DFT results

compound, space group, system, theory, remark, result
ψ-Au3In2, -, -0.8% (10-10) biaxial strain, MACE-MPA-0 (machine-learned potential), -, "energy difference ΔE with respect to the unstrained lattice 0.114 meV/atom; average in-plane normal stress (+ tensile, − compressive) -0.103 GPa"
tetragonal Ba2LuWO6, "P4/mmm, #123", uniaxial strain ε = -2% along [100], MACE-MPA-0 (machine-learned potential), -, energy difference ΔE with respect to the unstrained lattice 4.114 meV/atom; uniaxial normal stress (compression negative) -4.493 GPa
tetragonal Pb2FeTaO6, "P4/mmm, #123", -1.2% (110) biaxial strain, DFT-PBEsol, not the ground state; doubtful, "energy difference ΔE with respect to the unstrained lattice 3.190 meV/atom; average in-plane normal stress (+ tensile, − compressive) -2.464 GPa"
monoclinic RuAg2O2F4, "C2/m, #12", -3% (010) biaxial strain, PET-OMat-S (machine-learned potential), doubtful: it relaxed to a cell whose proportions differ from the given one's by over 8%, "energy difference ΔE with respect to the unstrained lattice 1.548 meV/atom; average in-plane normal stress (+ tensile, − compressive) -0.469 GPa"
monoclinic Ca2Ag7AuP4, "Pm, #6", -1.2% (001) biaxial strain, SevenNet-l3i5 (machine-learned potential), -, "energy difference ΔE with respect to the unstrained lattice 1.659 meV/atom; average in-plane normal stress (+ tensile, − compressive) -1.175 GPa"
Hf2ZrVMn2Si4, Cm, +1.6% uniaxial strain along [010], DFT-r2SCAN, -, energy difference ΔE with respect to the unstrained lattice 2.212 meV/atom; uniaxial normal stress (compression negative) 2.819 GPa
orthorhombic Mg6Pd2AlGa, "Pmm2, #25", "ε = +1% along [010], all other strain components zero", DFT-PBEsol, doubtful, energy difference ΔE with respect to the unstrained lattice 0.520 meV/atom
Hf3NbO8, P-4m2, "-2.25% biaxial strain in the (001) plane, other dimensions held", DFT-r2SCAN, doubtful, energy difference ΔE with respect to the unstrained lattice 24.78 meV/atom
trigonal Cd4S2SeTe, "P3m1, #156", uniaxial strain ε = -3% along [0001], DFT (LDA), -, energy difference ΔE with respect to the unstrained lattice 4.729 meV/atom; uniaxial normal stress (compression negative) -1.764 GPa
tetragonal Pb3CdSe4, "P4/mmm, #123", -2% (100) biaxial strain, GFN1-xTB (tight binding), -, "energy difference ΔE with respect to the unstrained lattice 7.099 meV/atom; average in-plane normal stress (+ tensile, − compressive) -2.193 GPa"
CsCl-type CoSi, -, uniaxial strain ε = -0.8% along [001], SevenNet-l3i5 (machine-learned potential), -, energy difference ΔE with respect to the unstrained lattice -0.131 meV/atom; uniaxial normal stress (compression negative) 0.453 GPa
trigonal Mg2PbCl6, "P-31m, #162", +1.5% (0001) biaxial strain, DFT-PBEsol, -, "energy difference ΔE with respect to the unstrained lattice 1.890 meV/atom; average in-plane normal stress (+ tensile, − compressive) 0.875 GPa"
tetragonal PbO2, "I41/amd, #141", +2% (100) biaxial strain, DFT-r2SCAN, -, "energy difference ΔE with respect to the unstrained lattice 7.591 meV/atom; average in-plane normal stress (+ tensile, − compressive) 3.620 GPa"
monoclinic In5P2Bi2Sb, "C2, #5", -1.5% (001) biaxial strain, DFT-PBEsol, -, "energy difference ΔE with respect to the unstrained lattice 3.937 meV/atom; average in-plane normal stress (+ tensile, − compressive) -1.204 GPa"
trigonal Hg2Be2SeTe3, "P3m1, #156", +2.4% (10-10) biaxial strain, r2SCAN-L, -, "energy difference ΔE with respect to the unstrained lattice 8.519 meV/atom; average in-plane normal stress (+ tensile, − compressive) 2.070 GPa"
SrBiO3, P21/c, "+3% biaxial strain in the (010) plane, other dimensions held", PET-OMAD-S (machine-learned potential), -, "energy difference ΔE with respect to the unstrained lattice 20.40 meV/atom; average in-plane normal stress (+ tensile, − compressive) 6.646 GPa"
rhombohedral CrGaB2O6, "R-3, #148", "ε = +2.25% along [0001], all other strain components zero", PET-OMat-S (machine-learned potential), -, energy difference ΔE with respect to the unstrained lattice 3.167 meV/atom; uniaxial normal stress (compression negative) 4.875 GPa
graphite (C), P63/mmc, +3% shear strain between [11-20] and [0001], rVV10, -, energy difference ΔE with respect to the unstrained lattice 0.107 meV/atom; τ_shear 0.129 GPa
monoclinic Ag4SnSiS6, "Cm, #8", +4.5% shear deformation between [100] and [010], PET-MAD-S 1.6 (machine-learned potential), -, energy difference ΔE with respect to the unstrained lattice 1.640 meV/atom; τ_shear 0.543 GPa
rhombohedral LaYO3, "R-3, #148", +1.5% (11-20) biaxial strain, DFT-PBEsol, -, "energy difference ΔE with respect to the unstrained lattice 3.620 meV/atom; average in-plane normal stress (+ tensile, − compressive) 2.415 GPa"
monoclinic ordered PtSi0.25Ge0.75, "Pm, #6", +1% (100) biaxial strain, MACE-MPA-0 (machine-learned potential), -, "energy difference ΔE with respect to the unstrained lattice 1.661 meV/atom; average in-plane normal stress (+ tensile, − compressive) 1.627 GPa"
Mg4SnSe5, R-3m, +1.12% shear strain between [0001] and [11-20], SevenNet-l3i5 (machine-learned potential), -, energy difference ΔE with respect to the unstrained lattice 0.277 meV/atom; τ_shear 0.355 GPa
rhombohedral CdCN2, "R-3m, #166", +2.4% shear deformation between [11-20] and [0001], MACE-MPA-0 (machine-learned potential), -, energy difference ΔE with respect to the unstrained lattice 0.423 meV/atom; τ_shear 0.409 GPa
orthorhombic Fe2PtNi5, "Cmmm, #65", +0.5% (001) biaxial strain, CHGNet 0.3.0 (machine-learned potential), -, "energy difference ΔE with respect to the unstrained lattice 0.163 meV/atom; average in-plane normal stress (+ tensile, − compressive) 0.405 GPa"